Simulation summary

When Cu on Hf's site in monoclinic HfO2 (P21/c) (net spin 1 μB at charge 0 and 2 μB at charge -1, in a metastable form at charge -1) is calculated with r2SCAN meta-GGA (remark: the same atoms are lower as another defect), the configuration coordinate displacement ΔQ for the 0/-1 transition is 8.85 amu^½ Å and the maximum atomic displacement between charge states 0 and -1 is 0.93 Å.
We ran transition-state theory on CCSD(T)//PBE0-D3(BJ) on the gas-phase reaction RuF5 + SiH4 → RuHF4 + SiH3F (remark: not checked against measurements; the reactants first form a complex; oxidative addition wasn't searched) and found that its log10(k′/s⁻¹), with k′ the pseudo-first-order rate constant at 100 Pa co-reactant and 400 °C is 6.8.
We ran B3LYP-D4/C-PCM with 12 explicit outer waters on aqueous [Ce(C4H4O6)(H2O)6]²⁺ (square antiprismatic, singlet, ligand bound by 1 alcohol O and 1 carboxyl O, protonated at alcohol O and carboxyl O; ligand, in any protonation state: L-tartrate) and found that its mean bond length from Ce to the ligand's alcohol O is 2.100 Å, its average Ce–O(carboxyl) bond length is 2.363 Å, its average Ce–O distance to the coordinated water molecules is 2.506 Å, its number of hydrogen bonds donated to outer-sphere water molecules is 11 and its number of H-bonds accepted from outer-shell waters is 6.
When the reaction EtOH → C2H5O* + H* (by C-H scission, on the surface's metal atoms; EtOH = ethanol) on clean (100) surface of TiN (supercell area 1.16 nm², p_gas = 10 Pa) is calculated with transition-state theory on r²SCAN+rVV10 (remark: this method missed its lab check on sticking probabilities; assumes that the H is carried off; with estimated vibrations), the log10 of the site-normalized net reaction rate in s⁻¹ at 150 °C, with competing channels neglected is -9.2, the log10 of the site-normalized net reaction rate in s⁻¹ at 250 °C, with competing channels neglected is -7.4, the log10 of the site-normalized net reaction rate in s⁻¹ at 350 °C, with competing channels neglected is -6.2 and the log10 of the site-normalized net reaction rate in s⁻¹ at 450 °C, with competing channels neglected is -5.2.
When Pt on Ga's site in InGaZnO4 (P2/m) (with its cations ordered, net spin 1 μB at charge 0 and 0 μB at charge -1) is calculated with r2SCAN meta-GGA (remark: such energies were too low in their lab check), the vertical optical ionization energy, electron to the conduction band, initial charge state -1 is 1.24 eV and the vertical emission energy for radiative capture of a hole by the defect in charge state -1 is 0.55 eV.
We ran transition-state theory on PBE0-D3(BJ) on the gas-phase reaction P(NMe2)3 + NH3 → P(NH2)(NMe2)2 + HNMe2 (remark: not checked against measurements; the barrier from the reactants' complex may be much higher) and found that its log10(k′/s⁻¹), with k′ the pseudo-first-order rate constant at 100 Pa co-reactant and 200 °C is -18.3, its log10(k′/s⁻¹), with k′ the pseudo-first-order rate constant at 100 Pa co-reactant and 300 °C is -14.7 and its log10(k′/s⁻¹), with k′ the pseudo-first-order rate constant at 100 Pa co-reactant and 400 °C is -12.2.
When the initial uptake of Mo(CO)6 with no inhibitor on bare Mo(110) versus amorphous Si2N2O with 1.7 NH2, 3.4 OH and 3.4 NH per nm² (precursor at 10 Pa) is calculated with transition-state theory on rev-vdW-DF2//r²SCAN+rVV10 (no better than guessing on published processes) (remark: this method missed its lab check on sticking probabilities; first steps on ideal surfaces, not a film's selectivity; one patch of a glass that a learned potential made; the slab has a lower form; this approach missed its lab check on selectivity; uptake on Mo(110) may be too high), the orders of magnitude by which uptake on Mo(110) is faster than on Si2N2O at 150 °C is 13.3, the orders of magnitude by which uptake on Mo(110) is faster than on Si2N2O at 250 °C is 11.5 and the orders of magnitude by which uptake on Mo(110) is faster than on Si2N2O at 350 °C is 10.3.
When SiH3N(CH3)2 adsorbed on Si-terminated tetragonal MoSi2(112) precovered with 12.1 O per nm² (1.24 nm² cell) is calculated with rev-vdW-DF2 (remark: this method missed its lab check on clean surfaces; the surface itself rearranges; the layer has a lower arrangement that the search missed; may include a further rebuilding of the surface), the adsorption energy, with more negative values meaning stronger binding is -1.48 eV and the adsorption energy penalty vs. the clean surface (positive = weaker binding) is -0.20 eV.
We ran B2GP-PLYP-D3(BJ)//ωB97X-D3(BJ) on the gas-phase dissociation B(OH)2 → B(OH) + OH (remark: not checked against measurements) and found that its energy required to break the bond at T = 0 K is 4.25 eV.
We ran DFT (PBEsol) on the band of the umbrella of CH3 bonded to C (one mode per cell) at the reacting site after the step EtSH → SEt* + H* (EtSH dissociates at a bond to H) on bare copper (111) substrate (0.9 nm² surface cell) (remark: such values missed their lab check in r2SCAN+rVV10; the product may have lower forms) and found that its band position (harmonic approximation) is 1327 1/cm.
We ran harmonic transition-state theory on r²SCAN+rVV10//rev-vdW-DF2 on Ir–I bond cleavage in adsorbed IrI on Ir(111), leaving Ir* and I* (remark: the same calculation in rev-vdW-DF2 missed its lab check on barriers) and found that its log10 of the forward rate constant in s⁻¹ at 200 °C is 8.2, its log10 of the forward rate constant in s⁻¹ at 300 °C is 8.9, its log10 of the forward rate constant in s⁻¹ at 400 °C is 9.4 and its base-10 logarithm of the per-site reverse rate constant in s⁻¹ at 300 °C and unit coverages is 10.0.
When interstitial boron atom at a 90° Shockley partial dislocation in silicon (Fd-3m, cubic) (Burgers vector 1/6⟨112⟩, line along ⟨110⟩, glide plane (111), core structure: glide set, with the single-period reconstruction, one defect per 15.4 Å of line) is calculated with r2SCAN meta-GGA (remark: this method missed its lab check), the binding energy to the dislocation (positive = attractive) at a Fermi level 0.08 eV above the VBM is 1.79 eV and the binding energy to the dislocation (positive = attractive) at a Fermi level 0.59 eV above the VBM is 2.49 eV.